Computed values

With harmonic transition-state theory on optB88-vdW//rev-vdW-DF2, we obtain for Mo(CH2CHCH2)(CH2CHCH)(ads) → Mo(CH2CHCH2)(ads) + CH2CHCH(ads) on Mo(110) (remark: the same calculation in rev-vdW-DF2 missed its lab check on barriers; the barrier may be too low, as DFT didn't follow the whole path) a log10 of the forward rate constant in s⁻¹ at 200 °C of 3.7, a log10 of the forward rate constant in s⁻¹ at 300 °C of 5.3, a log10 of the forward rate constant in s⁻¹ at 400 °C of 6.4 and a 300 °C reverse rate constant per site at unit coverages, log10(k/s⁻¹) of 5.3.
With harmonic transition-state theory on optB88-vdW//rev-vdW-DF2, we obtain for the reaction CFC(O)O* → CC(O)O* + F* on Ru(0001) (remark: the same calculation in rev-vdW-DF2 missed its lab check on barriers) a log10 of the forward rate constant in s⁻¹ at 200 °C of 10.1, a log10 of the forward rate constant in s⁻¹ at 300 °C of 10.7, a log10 of the forward rate constant in s⁻¹ at 400 °C of 11.0 and a 300 °C reverse rate constant per site at unit coverages, log10(k/s⁻¹) of 1.6.
Calculations on HCOOH(a) → CHOH(a) + O(a) on the Rh(211) facet with harmonic transition-state theory on rev-vdW-DF2 (remark: this method missed its lab check on barriers) yield a log10 of the forward rate constant in s⁻¹ at 200 °C of 2.5, a log10 of the forward rate constant in s⁻¹ at 300 °C of 4.1, a log10 of the forward rate constant in s⁻¹ at 400 °C of 5.2, a 300 °C reverse rate constant per site at unit coverages, log10(k/s⁻¹) of 3.3 and a log10 of the reaction probability per gas-surface collision at 300 °C of -3.7.